Cu9Sn2Sb (space group C2/m), Ag substituting for Cu (site 1 of 4), 1 in 36
functional: LDA
remark: doubtful: it includes the strain energy of another functional's geometry
substitution energy: 0.21 eV

HfSnS3Se (space group No. 2), substitutional chlorine on the selenium site (ClSe), 1 in 4
functional: rVV10
substitution energy: -0.72 eV

Ti3Ru (space group No. 71), (010) slab, 4.4 Å film
functional: PBEsol
density of states within about 0.2 eV of the Fermi level: 1.554 states/eV per atom

Mn2GeBr6 (space group No. 12)
functional: rMS-RPBEl
remark: doubtful: it includes the strain energy of another functional's geometry
formation energy: -0.76 eV per atom

Sr3Ga3Si2SbO14 (space group No. 150), substitutional lead on the gallium site (PbGa), 1 in 6
functional: PBEsol
theoretical widest gap near the Fermi level: 1.869 eV
theoretical gap between filled and empty levels: 0.141 eV

W2MoSiC4 (space group No. 156), substitutional germanium on the carbon site (GeC) (next to 3 Mo and 1 W), 1 in 16
functional: PBEsol
density of states within about 0.4 eV of the Fermi level: 0.455 states/eV per atom

half-Heusler ThRhSb, substitutional phosphorus on the antimony site (PSb), 1 in 8
functional: HSE06
remark: doubtful: it includes the strain energy of another functional's geometry
substitution energy: 0.52 eV

Mg2Pd4Sn3, (001) film, about 9 Å thick ({0001} on the underlying hexagonal axes), with Pb for the outermost Sn
functional: optB88-vdW
work function: 4.33 eV

La2PTe (space group No. 166)
functional: PBEsol
density of states within about 0.4 eV of the Fermi level: 0.418 states/eV per atom

Au7CuAl2 (space group No. 139)
functional: PET-OMAD-S (machine-learned potential)
remark: doubtful: it relaxed to a cell whose proportions differ from the given one's by over 8%
elastic constant C44: 45.26 GPa
Poisson's ratio (Hill average): 0.430
longitudinal speed of sound in a polycrystal: 3.267 km/s
transverse speed of sound in a polycrystal: 1.142 km/s
elastic Debye temperature: 150.0 K

L12 FePt3 (space group No. 221), substitutional molybdenum on the platinum site (MoPt), 1 in 24
functional: PBEsol
remark: not the ground state; doubtful
substitution energy: -0.28 eV

KZnP (space group P63/mmc), Sn substituting for P, 1 in 8
functional: RS-DDH
remark: doubtful
theoretical widest gap near the Fermi level: 0.576 eV
net spin moment of the cell: 0.000 μB
largest spin moment on one atom: 0.000 μB

Ti5Mn4Fe (space group No. 123)
functional: r2SCAN
remark: doubtful
lattice constant a: 3.017 Å
lattice constant c: 15.15 Å
density: 6.200 g/cm³
mean distance to the nearest neighbour: 2.608 Å
mean distance from Fe to its 8 nearest neighbours: 2.588 Å

HfTiCu (space group No. 123), (110) slab, 8.6 Å film
functional: r2SCAN
surface energy: 2.07 J/m²

Ti3Ga (space group Pmmn), (100) surface, 9.2 Å film
functional: HSE06
work function: 4.42 eV

Co3Zn (space group R-3m), (11-20) surface, 5.0 Å film
functional: HISS
remark: doubtful: the run may have ended in a false, metastable or unconverged electronic or spin state
magnetic moment: 1.49 μB per atom

WMo2SnS8 (space group No. 6), free-standing 2D crystal, 2 layers
functional: LDA
work function: 5.92 eV

CdSnBiSb (space group No. 24)
functional: PET-MAD-S 1.6 (machine-learned potential)
formation energy: -0.03 eV per atom

CsRb3Br4F4 (space group No. 38)
functional: PET-MAD-S 1.6 (machine-learned potential)
transverse speed of sound in a polycrystal: 1.503 km/s
elastic Debye temperature: 165.3 K

CaLa2Zn (space group No. 71), (001) slab, 18.4 Å film
functional: N12
work function: 2.27 eV

SnPb2Se4 (space group No. 8)
functional: MACE-MPA-0 (machine-learned potential)
remark: doubtful: it includes the strain energy of another functional's geometry
energy of mixing from Sn3Se4 and Pb3Se4 in the R-3m structure: 16.93 meV/atom

Li4CuBr5 (space group No. 160), substitutional chlorine on the bromine site (ClBr) (site 3 of 5), 1 in 15
functional: r2SCAN
substitution energy: -0.24 eV

Ta3NbMo4 (space group No. 229)
functional: LDA
remark: doubtful: it includes the strain energy of another functional's geometry
formation energy: -0.15 eV per atom

TaCrP (space group No. 189)
functional: optB88-vdW
formation energy: -0.62 eV per atom